Simulation summary

Crystal & Functional & Remark & Minimum energy thermochemically required for the reaction at 0 K [eV] \\
\hline
gas-phase dissociative ionization e⁻ + IrMe(CO)4 → IrMe(CO)3⁺ + CO + 2 e⁻ & PBE0-D3(BJ)//ωB97X-D3(BJ) & not checked against measurements & 9.51 \\